First-principles data

WV2SnS8 in P2/m
functional: HISS
net moment: 0.3 μB per atom

V2CrRuN4 in P3m1, -1.2% [1-100] uniaxial strain
functional: PET-OMAD-S (machine-learned potential)
volume: 8 Å³ per atom